First-principles data

ordered Zr0.5Ti0.5O2 (Pmc21, no. 26)
functional: rigid-ion Morse (force field)
volume: 19.0 Å³ per atom

ordered Hf0.5Ti0.5Si(0 1 0) surface (Pmc21, no. 26), 5.1 Å thin film
functional: r2SCAN+D3(BJ)-ATM+SOC
workfunction: 4.17 eV

ordered Sc0.75In0.25N (I4/mmm, no. 139), neutral vacancy on the scandium sublattice (site 1 of 2), 32-atom supercell, referenced to the pure elements
functional: MACE-MPA-0 (machine-learned potential)
E_form: 7.55 eV

ordered Ta0.5Nb0.5SSe (P3m1, no. 156), arsenic-for-sulfur substitution (next to 3 Nb), with 5.56% arsenic
functional: PBE+D3(BJ)
DOS within ~0.4 eV of E_F: 0.564 states/eV per atom

ordered AlP0.5As0.25Sb0.25 (Pmm2, no. 25)
functional: DFT (PBE)
ΔH_f: -0.43 eV/atom

MnNiO2(1 1 0) surface (P4/mmm, no. 123), 4.4 Å thin film
functional: DFT (LDA)
remark: not the ground state; doubtful
DOS within ~0.2 eV of E_F: 0.723 states/eV per atom
spin polarization near E_F: -38.70 %

PtNiSi2(1 0 0) surface (Pmn21, no. 31), 3.5 Å thin film
functional: DFT (PBEsol)
mean nearest-neighbour (NN) spacing: 2.358 Å
geometric slab thickness excluding atomic radii: 2.616 Å
separation of the closest pair of atoms: 2.358 Å

In3Al2P3As2 (R3m), Te substituting for As (next to 1 Al and 3 In), 16.7% Te
functional: DFT (PBEsol)
a: 4.115 Å
unit cell dimension c: 50.58 Å
average distance from the dopant site to its 4 nearest neighbors: 2.784 Å
change in average atomic volume: 1.861 %

MoO3, phosphorus-for-oxygen substitution (site 1 of 3) in a sheet, with 8.33% phosphorus
functional: HSEsol
remark: doubtful
electron affinity: 6.65 eV

Ti2GaAs3 (P-6m2), neutral Ti-on-Ga antisite, 24-atom cell
functional: DFT (PBEsol)
DOS within ~0.4 eV of E_F: 0.709 states/eV per atom

Cd4SeTe3 (R3m), V substituting for Cd (site 1 of 4), 6.25% V
functional: DFT (PBEsol)
remark: doubtful: the moment doesn't fit the electron count, so bands are partly filled on this k-mesh
cell spin magnetic moment: 2.805 μB
maximum local spin moment: 2.287 μB

Ag2Ti3TeP6O24 (R3, no. 146)
functional: HSE06+D3(BJ)
theoretical band-gap energy: 3.42 eV